Simulation summary

SevenNet-0 (machine-learned potential) predicts that ZrNbF6 [Fm-3m] has a volume per atom of 19 Å³ per atom.
DFT (PBEsol) gives Ga1 In3 P1 Sb3 [Pmm2] (ε_biax = +1.5% in the (001) plane) a largest P–ligand distance in the first coordination shell of 2.621 Å and an ε⊥ (normal to the (001) plane) of -1.616 %.